Calculated properties

* triclinic Fe3Co3Ni (space group P1, #1): r²SCAN density of states within about 0.4 eV of the Fermi level 0.619 states/eV per atom, spin polarisation near the Fermi level -57.71 %, largest spin moment on one atom 2.814 μB
* HfVS2Se2, Cr substituting for V in a sheet, 1 in 6: GGA-PBEsol (remark: doubtful: the cells may be in different spin or electronic states, so their differences needn't come from the stated change) density of states within about 0.4 eV of the Fermi level 0.400 states/eV per atom, spin polarisation near the Fermi level 27.77 %, net spin moment of the cell 5.05 μB, largest spin moment on one atom 2.490 μB
* cubic ScCoCuSn (space group F-43m, #216), neutral Co-on-Cu antisite defect (Co_Cu), 32 atoms per supercell: r²SCAN (remark: doubtful: the cells may differ in a second way, such as a distortion that only some of them made, so their differences needn't come from the stated change) density of states within about 0.4 eV of the Fermi level 0.472 states/eV per atom
* trigonal Ba3NbFe2O9 (space group P-3m1, #164), Co atom occupying a Fe lattice site (Co_Fe), substitution level 1/4: r²SCAN (remark: doubtful) density of states within about 0.4 eV of the Fermi level 0.122 states/eV per atom, spin polarisation near the Fermi level 24.32 %, net spin moment of the cell 15 μB